Simulation summary

We ran GGA-PBEsol on the band of the antisymmetric Al-O stretch of O bonded to three Al (the lower in wavenumber of 2 such; one mode per cell) at the reacting site after the step MoO2Cl2 → MoOCl2* + O* on bare Al(111) (1.1 nm² cell) (remark: the product may have lower forms) and found that its average length of the stretching bonds is 1.845 angstrom.
When a recoiling As atom in InGaAs2 (CuAu-ordered zinc blende structure, bonded to 2 Ga and 2 In, 144-atom cell at 0 K, kicked about 3° off [1-1-1], 66° from pointing at a bonded neighbour, on a line that passes 2.3 Å from the As atom 3.7 Å ahead) is calculated with r²SCAN molecular dynamics (remark: not checked against measurements; from the kinematics of one head-on collision with a free atom), the threshold H ion energy for any lasting displacement damage is 198 eV, the threshold He ion energy for any lasting displacement damage is 54.0 eV, the threshold B ion energy for any lasting displacement damage is 23.6 eV, the threshold F ion energy for any lasting displacement damage is 16.1 eV, the threshold Ar ion energy for any lasting displacement damage is 11.5 eV and the threshold As ion energy for any lasting displacement damage is 10.4 eV.
When the reaction Al(hfac)* → Al* + hfac* on Al-terminated θ-CuAl2(001) precovered with 8.2 F per nm² (1.83 nm² cell, hfac: hexafluoroacetylacetonate) is calculated with RPBE//rev-vdW-DF2 (remark: the barrier may be too high, as the path starts above the reactants' lowest state; the surface itself rearranges; the layer rearranges into a higher form than its reference, and a lower one may exist; may include a further rebuilding of the surface; the clean surface's cell may differ in width; it binds differently on the clean surface), the ΔE_TS relative to the clean surface (gas-phase reference for both) is 2.28 eV.
We ran RPBE at r²SCAN's lattice on C on Si's site next to vanadium (V, which isn't a vacancy) on Si's site in 4H-SiC (P63mc) (4H polytype, charge 0, C1 symmetry, local vibrational mode: the 2nd highest of 6, in a phonon gap) (remark: its lab check passed, but had no case like this) and found that its harmonic mode frequency ω (96-site supercell, Brillouin zone sampled at one point) is 697 cm-1.
When an ordered monolayer of the amine C12H27N (R-NH2 → RNH2*, R = dodecyl) on pristine (10-10) face of GaN (2-molecule cell, 4.06 molecules/nm²) is calculated with optB88-vdW on rev-vdW-DF2 geometries (remark: not checked against measurements; protons moved, so the layer isn't quite the equation's product), the grafting energy per molecule from the vapour onto the ungrafted surface (favourable when negative) is -3.29 eV.
We ran DD-PBE0 on HSE06 geometries on a Si atom occupying an Al lattice site neighboring a Si atom occupying an Al lattice site in α-aluminum(III) oxide (charge -1, spin 1/2, about C3 symmetry, nucleus: O with 1 Si at 1.79 Å and 3 Al at 1.85 to 2.03 Å, 1.79 Å from the atom with the most spin, mean of 3 alike) (remark: this charge is never the stable one) and found that its ¹⁷O A_iso is -70.1 MHz, its ¹⁷O anisotropic hfi parameter (A∥ − a)/2 is -11.4 MHz, its eQV_zz/h at the ¹⁷O nucleus is 1.92 MHz and its N↑ − N↓ in the atom's Voronoi cell is 0.071 electrons.
We ran r²SCAN on a Si atom occupying a C lattice site in zirconium(IV) carbide (ZrC) (Fm-3m) and found that its Si Bader charge is -1.32 e, its magnetic moment on the Si atom is 0 μ_B, its V_rel is 11.8 Å3 and its closest Si-Zr contact is 2.50 angstrom.
We ran RPBE//rev-vdW-DF2 on the elementary step SiH2I2* → SiH2I* + I* on the Si termination of NiSi2(111) at 8.7 nm⁻² Cl precoverage (lateral cell area: 1.15 nm²) (remark: the barrier may be too high, as the path starts above the reactants' lowest state; the surface itself rearranges; the layer rearranges into a higher form than its reference, and a lower one may exist; it binds differently on the clean surface) and found that its ΔE_TS relative to the clean surface (gas-phase reference for both) is 3.47 eV.